First-principles data

We ran DFT-r2SCAN on GaV4AsN2 [No. 187] and found that its nearest neighbours (V–N) is 2.01 Å, its nearest neighbours (V–As) is 2.55 Å and its nearest neighbours (V–Ga) is 2.72 Å. We ran DFT-r2SCAN on Au3V2Sb4 [No. 194] and found that its nearest neighbours (V–Sb) is 2.74 Å and its nearest neighbours (Au–Au) is 2.79 Å. When C18H16CuNa2O16 [No. 2] is calculated with r2SCAN+rVV10, the nearest neighbours (H–O) is 0.97 Å, the nearest neighbours (H–C) is 1.08 Å, the nearest neighbours (C–O) is 1.22 Å, the nearest neighbours (C–C) is 1.38 Å, the nearest neighbours (Cu–O) is 1.95 Å and the nearest neighbours (Na–O) is 2.38 Å. We ran r2SCAN+rVV10 on Zr2MgK2Se6 [No. 12] and found that its nearest neighbours (Zr–Se) is 2.70 Å, its nearest neighbours (Mg–Se) is 2.74 Å and its nearest neighbours (K–Se) is 3.24 Å. When CoNi2Rh9 [P4/mmm] is calculated with DFT-r2SCAN, the nearest neighbours (Co–Rh) is 2.64 Å, the nearest neighbours (Ni–Rh) is 2.64 Å and the nearest neighbours (Rh–Rh) is 2.64 Å. We ran r2SCAN+U on orthorhombic chromium orthovanadate and found that its nearest neighbours (V–O) is 1.65 Å and its nearest neighbours (Cr–O) is 1.96 Å. When ZrRb4S4 [No. 137] is calculated with r2SCAN+rVV10, the nearest neighbours (Zr–S) is 2.41 Å and the nearest neighbours (Rb–S) is 3.32 Å. When MnCuSb2Se5 [No. 36] is calculated with r2SCAN+rVV10, the nearest neighbours (Cu–Se) is 2.37 Å, the nearest neighbours (Mn–Se) is 2.55 Å and the nearest neighbours (Sb–Se) is 2.62 Å.